When a phosphorus–indium defect pair (P_Te–In_Cd) in sphalerite-type CdTe (charge 0, atom: Cd with 1 P at 2.55 Å and 3 Te at 2.88 to 2.89 Å, 2.6 Å from the defect) is calculated with PBEsol ΔSCF on r²SCAN geometries (remark: such values missed their lab check, which had only other elements), the Cd 3d core-electron binding energy shift (ΔCEBE) relative to the pristine lattice is -0.17 eV.